First-principles data

PBEsol with a finer k-mesh on r2SCAN+rVV10 geometries predicts that a short-circuited NiSi2(001)/ZrO2(001)/NiSi2(001) capacitor with a ferroelectric Pca2_1 film and Ni-terminated electrodes (8 cation planes thick, fluorite-type NiSi2 strained to fit the film, abrupt single-domain model, polarization counted from cubic fluorite) (remark: the same calculation in r2SCAN+rVV10 missed its lab check; the electrode is strained by up to 5.8%; includes any change in the interface's bonding) has a ferroelectric modulation of the electron barrier height (polarisation away from minus towards the electrode) of -0.54 eV.
DD-RSH-CAM gives Be on Zn's site in Zn2SnO4 in P4122 (on the 4a site with 6 O neighbours at a mean 2.13 Å) a PL band width W(300 K) for electron capture by the +1 state of 0.72 eV.
HSE06-D3(BJ)//r2SCAN+rVV10 with a ωB97M-V cluster correction gives the etch step (*O)SiF3 + Cl(g) → *O• + SiClF3(g) (Cl• breaking the last Si-O back bond, from the Si side; once the site has reacted with 2 HF) on α-cristobalite SiO2(101) at a surface fluorine density of 4.9 nm⁻² (1.63 nm² cell) (remark: not checked against measurements; without the halogen atom's spin-orbit coupling) a reactant adsorption energy before reaction (negative means binding) of -0.18 eV, an E_rxn, isolated reactants to isolated products of 1.44 eV and a ΔE_rxn (separated reactants → adsorbed products, before desorption) of 1.05 eV.
HSE06 on r2SCAN+rVV10 geometries predicts that non-polar orthorhombic (Pbcn) ZrO2 with Se on 3.12% of the anion sites (stress-free, Zr32O62Se2 cell) (remark: not checked against measurements) has a highest occupied energy level vs. that of the polar Pca2_1 polymorph, aligned on the anions of -1.16 eV and a CBM relative to the polar Pca21 phase's CBM, anion-aligned of 0.11 eV.
DFT (r2SCAN) predicts that a Zn atom (bonded to 4 O; 3.86 Å from the defect) at an O vacancy (charge +2; the missing O was bonded to 1 Ga and 3 Zn; nearest metals Zn at 2.1 Å, Zn at 2.3 Å, Ga at 2.9 Å, Zn at 2.9 Å and Zn at 3.4 Å) in amorphous In-Ga-Zn oxide (In:Ga:Zn = 1:1:2) (remark: such values missed their lab check; a learned potential made the glass) has a C_Q (e²qQ/h) of ⁶⁷Zn of 34.0 MHz and an asymmetry parameter η of the electric field gradient tensor of 0.35.
HSE06 on r2SCAN geometries gives an O atom (bonded to 1 In and 2 Ga; 3.84 Å from the defect) at interstitial H (charge -1; as a hydroxyl; nearest metals Zn at 2.5 Å, Zn at 2.6 Å, In at 2.8 Å, Ga at 2.9 Å and Zn at 3.1 Å) in low-density amorphous InGaZnO4 (5.24 g/cm³) (remark: such values missed their lab check; a learned potential made the glass; the structure isn't a minimum in HSE06; metals trap two of the electrons, and in HSE06 such forms are almost never as stable as charge +1; the sign means little, as η is near 1) a ¹⁷O C_Q of 4.74 MHz.
RPBE//r2SCAN+rVV10 predicts that the reaction SiH2CH3* + H* → SiH2* + CH4(g) (elimination from an adsorbed fragment; the group's CH3 leaves with the other site's H) at neighbouring atoms of two dimers in one row (Ge-SiH2CH3 and Ge-H) on Ge(001)-(2×1) with all other surface sites capped by H (2.56 nm² cell) (remark: not checked against measurements) has an energy change of reaction to the separated products at the most favorable site identified of 0.44 eV.
transition-state theory on r2SCAN+rVV10 gives a lone F ad-atom on Os(0001) (remark: this method missed its lab check on barriers) a single-path hopping rate in the most favourable direction at 25 °C of 3.3e+09 s⁻¹, a single-path hopping rate in the most favourable direction at 100 °C of 1.4e+10 s⁻¹, a single-path hopping rate in the most favourable direction at 250 °C of 7.6e+10 s⁻¹ and a single-path hopping rate in the most favourable direction at 400 °C of 1.9e+11 s⁻¹.
HSE06 ΔSCF on r2SCAN+rVV10 geometries predicts that a surface Y atom (bonded to 5 O, and to Cl of the adsorbate; 1.1 Å below the adsorbate-free surface's top heavy atom; Y-O 2.17 to 2.31 Å, Y-adsorbate Cl 2.74 Å; one of 4 alike) beside reacted HfCl4 (split into Cl3Hf (on O and Y) and Cl (on Y)) on clean Y2O3(111) (bixbyite, space group Ia-3) (coverage 0.52 per nm²) (remark: its lab check passed, but had no case like this; its calibration, in a metal, may not carry over; other products may be lower; less sure for a transition metal in a compound) has an Y 3d5/2 BE (vs. E_vac of the adsorbate-free surface, one-point calibration to experiment) of 161.01 eV.
r2SCAN ΔSCF on r2SCAN+rVV10 geometries gives a C atom (bonded to 2 H, C and Zn; C-C 1.53 Å, C-Zn 1.99 Å) of intact adsorbed ZnEt2 on β-Si3N4 (10-10) surface without adsorbates (coverage 0.76 per nm²) (remark: its lab check passed, but had no case like this; at best metastable, as a reacted form is lower) a C 1s BE (vs. E_vac of the adsorbate-free surface, one-point calibration to experiment) of 287.82 eV.
hybrid DFT (HSE06) gives (V_As + F) near the interface of cation-terminated In0.5Ga0.5As(001) with overlying Al2O3 (2.0 Å into the In0.5Ga0.5As from interface 1, the upper cation-terminated (001) face of In0.5Ga0.5As against Al2O3) (remark: one site in one model; its depth differs with its charge) a net magnetic moment (spin only) in charge state +1 of 1 μB, a shortest bond distance from the F atom, to a neighbouring Ga, charge state +1 of 1.952 Å, an intrinsic atomic orbital charge, F atom, q = +1 of -0.52 e and a maximum on-site spin moment from Hirshfeld partitioning, on In, charge state +1 of 0.55 μB.
rev-vdW-DF2 predicts that the reaction HfBr4(g) + 1/2 Si2Cl6(g) + 7/2 H2(g) → HfSi(s) + 4 HBr(g) + 3 HCl(g) (remark: this method missed its lab check, putting depositions too far uphill) has a ZPE-uncorrected reaction energy (electronic energies only) of 6.07 eV, a reaction Gibbs energy at 200 °C with all gaseous species at partial pressures of 1 bar of 4.63 eV, a reaction Gibbs energy at 300 °C with all gaseous species at partial pressures of 1 bar of 4.34 eV and a reaction Gibbs energy at 400 °C with all gaseous species at partial pressures of 1 bar of 4.06 eV.